{"compound": "K4AgAuBi2", "space_group": "C2/m", "system": "-0.5% biaxial strain in the (100) plane", "method": "DFT-PBE", "electron effective mass [m_e]": 0.20}
{"compound": "AgCu3O2", "space_group": "R-3m", "method": "r2SCAN+rVV10", "electron effective mass [m_e]": 0.87}
{"compound": "CaZn3O4", "space_group": "Amm2, #38", "system": "-2% biaxial strain in the (010) plane", "method": "DFT (LDA)", "electron effective mass [m_e]": 0.25}
{"compound": "TaSb2VO10", "space_group": "Amm2, #38", "system": "+2.25% biaxial strain in the (010) plane, other dimensions held", "method": "DFT-PBEsol", "remark": "doubtful: the differences between the cells may be largely numerical noise or rounding", "electron effective mass [m_e]": 0.47}
{"compound": "MoWO6", "space_group": "P4mm, #99", "system": "+1.2% biaxial strain in the (110) plane", "method": "DFT-PBEsol", "remark": "doubtful: the cells may differ in a second way, such as a distortion that only some of them made, so their differences needn't come from the stated change", "electron effective mass [m_e]": 0.34}
{"compound": "1T-hafnium diselenide", "space_group": "P-3m1, #164", "system": "+1% biaxial strain in the (0001) plane, other dimensions held", "method": "PBE+D3(BJ)", "electron effective mass [m_e]": 0.44}
{"compound": "SiGe", "space_group": "Imm2, #44", "system": "-0.5% biaxial strain in the (010) plane", "method": "vdW-DF2", "electron effective mass [m_e]": 0.26}
{"compound": "Pb4Zn2SeTe5", "space_group": "Pm, #6", "method": "GLLB-SC", "remark": "doubtful", "electron effective mass [m_e]": 0.41}
{"compound": "rock salt rubidium bromide", "space_group": "Fm-3m, #225", "system": "at 4 GPa", "method": "PW91+SOC", "electron effective mass [m_e]": 0.35}
{"compound": "CuTaO3", "space_group": "R-3c, #167", "method": "DFT-PBEsol", "electron effective mass [m_e]": 0.57}
{"compound": "NaLaPI", "space_group": "P4/mmm, #123", "method": "DFT-PBE", "electron effective mass [m_e]": 0.18}
{"compound": "CaCd3Zn2S6", "space_group": "P3m1", "method": "DFT-r2SCAN", "electron effective mass [m_e]": 0.20}
{"compound": "Cs2SnBr3I3", "space_group": "Fmm2", "method": "DFT-PBEsol", "remark": "doubtful: the gap is so narrow that the bands may be inverted", "electron effective mass [m_e]": 0.23}
{"compound": "sodium lanthanum titanate", "space_group": "Fm-3m, #225", "method": "DFT-r2SCAN", "electron effective mass [m_e]": 0.60}
{"compound": "rutile germanium oxide", "space_group": "P42/mnm, #136", "method": "WC", "electron effective mass [m_e]": 0.19}
{"compound": "dilead molybdate", "space_group": "C2/m, #12", "system": "+2% uniaxial strain along [010]", "method": "DFT-r2SCAN", "remark": "doubtful", "electron effective mass [m_e]": 1.12}
{"compound": "rock-salt RbF", "space_group": "Fm-3m", "system": "-1% biaxial strain in the (110) plane", "method": "RPBE+D3", "electron effective mass [m_e]": 0.51}
{"compound": "SrSnF4", "space_group": "R-3m, #166", "method": "MS2", "electron effective mass [m_e]": 0.62}
{"compound": "SnGe2SiO8", "space_group": "Pm, #6", "system": "-1.5% uniaxial strain along [010]", "method": "rSCAN", "electron effective mass [m_e]": 0.29}
{"compound": "Al7P4As2Sb", "space_group": "Cm", "method": "DFT-PBEsol", "remark": "doubtful", "electron effective mass [m_e]": 0.32}
{"compound": "H2ZrTeO6", "space_group": "R-3", "system": "at 16 GPa", "method": "GLLB-SC", "electron effective mass [m_e]": 1.10}
{"compound": "ScB5N6", "space_group": "P-62m, #189", "system": "on the lattice of AlB5N6", "method": "revTPSS", "electron effective mass [m_e]": 0.68}
{"compound": "Pb2SnTiO6", "space_group": "Pmm2, #25", "method": "DFT-PBEsol", "electron effective mass [m_e]": 0.62}
{"compound": "zirconium oxide", "space_group": "I41/amd, #141", "system": "on the lattice of TiO2", "method": "DFT-PBEsol", "electron effective mass [m_e]": 0.46}
{"compound": "Sn3GeO8", "space_group": "C2/m, #12", "system": "-0.8% uniaxial strain along [010]", "method": "DFT-PBEsol", "electron effective mass [m_e]": 0.19}
{"compound": "TiSiC2", "space_group": "R3m, #160", "system": "-0.8% uniaxial strain along [0001]", "method": "DFT-PBEsol", "remark": "doubtful", "electron effective mass [m_e]": 0.76}
{"compound": "Sc4In3GaN8", "space_group": "Pm, #6", "method": "DFT-r2SCAN", "electron effective mass [m_e]": 0.26}
{"compound": "cubic perovskite PbSnO3", "space_group": "Pm-3m", "method": "DFT-PBE", "electron effective mass [m_e]": 0.23}
{"compound": "GaInN2", "space_group": "P3m1, #156", "method": "DFT-PBE", "remark": "doubtful: the gap is so narrow that the bands may be inverted", "electron effective mass [m_e]": 0.04}
{"compound": "niobia", "space_group": "Pmmn, #59", "system": "+1.5% biaxial strain in the (010) plane", "method": "DFT-PBE", "electron effective mass [m_e]": 0.73, "observed": "Nb2O5 (α): electron mass = 4 m_e (oxygen-deficient, n-type, Seebeck effect)"}
{"compound": "CdF2", "system": "sheet, +1% biaxial strain in its plane", "method": "WC", "electron effective mass [m_e]": 0.56}
{"compound": "KScZr2O6", "space_group": "I-42m, #121", "method": "DFT-PBEsol", "remark": "doubtful", "electron effective mass [m_e]": 2.10}